Calculated properties

Br-substituted In₂O₃ (Ia-3, 1.04% of O atoms replaced, dopant density 4.8×10²⁰ cm⁻³), periodically repeated neutral dopants, lattice constants fixed at the undoped r2SCAN values by r²SCAN (remark: not checked against measurements) -> mean Δa/a_0 (free cell) 0.342 %, relative change in lattice parameter per unit dopant concentration 7.18 Å3, calculated band gap change due to dopant-induced lattice strain alone -0.058 eV
β-Ga₂O₃ (C2/m) containing La_Ga defects at 6.3×10²⁰ cm⁻³ (1.67% of all Ga sites), neutral periodic dopants (6 O neighbours), undoped r2SCAN lattice by r²SCAN (remark: not checked against measurements) -> mean Δa/a_0 (free cell) 0.398 %, free-cell lattice strain along a 0.448 %, free-cell lattice strain along b 0.527 %, strain along a×b on full cell relaxation 0.221 %, relative change in lattice parameter per unit dopant concentration 6.28 Å3, calculated band gap change due to dopant-induced lattice strain alone -0.094 eV
GaSb (space group F-43m) doped with 5.5×10²⁰ cm⁻³ Cd occupying 3.12% of the Ga sublattice, r2SCAN+rVV10-optimized lattice of the undoped material, ordered uncharged dopants by r²SCAN -> mean Δa/a_0 (free cell) 0.155 %, relative change in lattice parameter per unit dopant concentration 2.82 Å3
S-doped Ge (Fd-3m, 3.4×10²⁰ cm⁻³, 0.781 at.% substitutional S), periodically repeated neutral dopants, lattice constants fixed at the undoped r2SCAN values by r²SCAN -> mean Δa/a_0 (free cell) 0.093 %, relative change in lattice parameter per unit dopant concentration 2.72 Å3
calcium-doped P6₃mc GaN with 1.39% substitution on the gallium sublattice (6.1×10²⁰ dopant atoms/cm³), periodically repeated neutral dopants, lattice constants fixed at the undoped r2SCAN values by r²SCAN (remark: not checked against measurements) -> mean Δa/a_0 (free cell) 0.221 %, lattice strain Δc/c₀ at zero stress 0.174 %, lattice strain perpendicular to the c axis upon cell relaxation 0.245 %, relative change in lattice parameter per unit dopant concentration 3.63 Å3, calculated band gap change due to dopant-induced lattice strain alone -0.042 eV
Sn-substituted α-Ga₂O₃ (R-3c) ([Sn] = 2.6×10²¹ cm⁻³, 6.25% of Ga sites), periodically repeated neutral dopants, lattice constants fixed at the undoped r2SCAN values by r²SCAN (remark: not checked against measurements) -> mean Δa/a_0 (free cell) 1.050 %, lattice strain Δc/c₀ at zero stress 0.888 %, lattice strain perpendicular to the c axis upon cell relaxation 1.131 %, relative change in lattice parameter per unit dopant concentration 4.05 Å3, calculated band gap change due to dopant-induced lattice strain alone -0.356 eV
InGaZnO₄ in the R3m structure with 11.1% B occupancy of the Ga positions (dopant density 1.4×10²¹ cm⁻³), Ga and Zn in separate layers, periodic neutral dopants, undoped r2SCAN lattice, site symmetry m by r²SCAN (remark: not checked against measurements; another form is close in energy, and other methods may prefer it) -> mean Δa/a_0 (free cell) -0.482 %, lattice strain Δc/c₀ at zero stress -0.004 %, lattice strain perpendicular to the c axis upon cell relaxation -0.721 %, relative change in lattice parameter per unit dopant concentration -3.54 Å3, calculated band gap change due to dopant-induced lattice strain alone 0.044 eV
cubic SrTiO₃ (Pm-3m) doped with Zr on 6.25% of the Ti sites (1.0×10²¹ cm⁻³), periodically repeated neutral dopants, lattice constants fixed at the undoped r2SCAN values by r²SCAN (remark: not checked against measurements; forms that distort the whole host were lower) -> mean Δa/a_0 (free cell) 0.392 %, relative change in lattice parameter per unit dopant concentration 3.74 Å3, calculated band gap change due to dopant-induced lattice strain alone -0.026 eV
Si₃Ge in the P-4m2 structure with 12.5% Tl occupancy of the Ge sublattice (1.5×10²¹ cm⁻³), ordered alloy phase, periodic dopants in the neutral charge state, lattice vectors of the r2SCAN-relaxed undoped host by r²SCAN (remark: not checked against measurements) -> mean Δa/a_0 (free cell) 0.527 %, lattice strain Δc/c₀ at zero stress 0.657 %, lattice strain perpendicular to the c axis upon cell relaxation 0.462 %, relative change in lattice parameter per unit dopant concentration 3.50 Å3, calculated band gap change due to dopant-induced lattice strain alone 0.025 eV
cubic SrTiO₃ (Pm-3m) doped with Nb on 6.25% of the Ti sites (1.0×10²¹ cm⁻³), periodically repeated neutral dopants, lattice constants fixed at the undoped r2SCAN values by r²SCAN (remark: not checked against measurements; forms that distort the whole host were lower) -> mean Δa/a_0 (free cell) 0.221 %, relative change in lattice parameter per unit dopant concentration 2.10 Å3, calculated band gap change due to dopant-induced lattice strain alone -0.015 eV
bismuth-doped diamond (Fd-3m, 1.56% of C sites substituted, 2.8×10²¹ cm⁻³), periodically repeated neutral dopants, lattice constants fixed at the undoped r2SCAN values by r²SCAN -> mean Δa/a_0 (free cell) 1.949 %, relative change in lattice parameter per unit dopant concentration 7.03 Å3
InP (F-43m) with Al on 1.56% of the In sites (3.1×10²⁰ cm⁻³), periodic array of neutral dopants, at the undoped r2SCAN+rVV10 lattice by r²SCAN (remark: not checked against measurements) -> mean Δa/a_0 (free cell) -0.120 %, relative change in lattice parameter per unit dopant concentration -3.91 Å3, calculated band gap change due to dopant-induced lattice strain alone 0.021 eV
β-Ga₂O₃:Re (C2/m) with [Re] = 3.2×10²¹ cm⁻³ (8.33% of the Ga sites), neutral periodic dopants (6 O neighbours), undoped r2SCAN lattice by r²SCAN (remark: not checked against measurements) -> mean Δa/a_0 (free cell) 0.738 %, free-cell lattice strain along a 0.413 %, free-cell lattice strain along b 1.385 %, strain along a×b on full cell relaxation 0.417 %, relative change in lattice parameter per unit dopant concentration 2.33 Å3, calculated band gap change due to dopant-induced lattice strain alone -0.169 eV
Ge:Cd (Fd-3m, 3.12 at.% substitutional, N_Cd = 1.4×10²¹ cm⁻³), periodically repeated neutral dopants, lattice constants fixed at the undoped r2SCAN values by r²SCAN -> mean Δa/a_0 (free cell) 0.427 %, relative change in lattice parameter per unit dopant concentration 3.13 Å3
ZnSe:N (F-43m, [N] = 1.4×10²¹ cm⁻³, 6.25% of the Se sublattice), periodically repeated neutral dopants, lattice constants fixed at the undoped r2SCAN values by r²SCAN (remark: not checked against measurements) -> mean Δa/a_0 (free cell) -1.316 %, relative change in lattice parameter per unit dopant concentration -9.58 Å3, calculated band gap change due to dopant-induced lattice strain alone 0.169 eV
Si₃Ge:Ti (P-4m2, [Ti] = 7.5×10²⁰ cm⁻³, 2.08% of Si sites), ordered alloy, periodic array of neutral dopants, site beside 2 Si and 2 Ge, at the undoped r2SCAN lattice by r²SCAN (remark: not checked against measurements) -> mean Δa/a_0 (free cell) 0.228 %, lattice strain Δc/c₀ at zero stress 0.258 %, lattice strain perpendicular to the c axis upon cell relaxation 0.212 %, relative change in lattice parameter per unit dopant concentration 3.02 Å3, calculated band gap change due to dopant-induced lattice strain alone 0.013 eV